| crystal | symmetry | system | method | result |
|---|---|---|---|---|
| LiO2Tl | I41/amd, no. 141 | - | r2SCAN | enthalpy of formation -1.2 eV/atom |
| Ag3F2 | P63/mcm | - | HSE06 | total magnetic moment per atom 0.0 μB/atom |
| Mn3Sb2 | P42/mcm, no. 132 | - | r²SCAN+rVV10 | total magnetic moment per atom 0.0 μB/atom |
| Al5B2C2Mo | P-6m2, no. 187 | no spin | r2SCAN | average volume per atom 12 Å3/atom |